{"compound": "Zn3GaAlSe6", "space_group": "R3m, no. 160", "method": "HISS", "CBM effective mass [m₀]": 0.17}
{"compound": "epsilon-dititanium nitride", "system": "-1.5% axial strain in the [110] direction", "method": "SCAN", "near-Fermi-level density of states (DOS, window half-width ≈ 0.2 eV) [states/eV per atom]": 0.459}
{"compound": "NbCoPb", "space_group": "F-43m, no. 216", "method": "rSCAN", "volume [Å^3/atom]": 18.1}
{"compound": "Sc2In2AlN5", "space_group": "R-3m", "method": "revTPSS", "remark": "doubtful: it includes the strain energy of another functional's geometry", "E_form [eV per atom]": -0.91}
{"compound": "ordered MgSiP0.5Sb1.5", "space_group": "C2, no. 5", "method": "r2SCAN meta-GGA", "lattice constant a [angstrom]": 12.79, "unit cell dimension b [angstrom]": 6.277, "cell length c [angstrom]": 6.164, "theoretical density [g cm⁻³]": 3.779, "nearest-neighbor distance averaged over all atoms [angstrom]": 2.463, "lattice angle β of the conventional cell [°]": 117.2}
{"compound": "YRu2Ga3", "space_group": "P6/mmm, no. 191", "method": "r2SCAN meta-GGA", "theoretical density [g cm⁻³]": 8.164, "nearest-neighbor distance averaged over all atoms [angstrom]": 2.651, "lattice constant a [angstrom]": 5.365, "cell length c [angstrom]": 4.082, "average distance from the Y site to its 18 nearest neighbors [angstrom]": 3.279}
{"compound": "MgSbS2Br", "space_group": "C2/m, no. 12", "method": "HSE06 hybrid DFT", "computed lowest direct bandgap [eV]": 2.614}
{"compound": "Zr4Pt2CN", "space_group": "P-3m1", "method": "HSE06 hybrid DFT", "frequency of the lowest Γ-point optical mode (negative values denote imaginary frequencies) [cm^-1]": 63.83}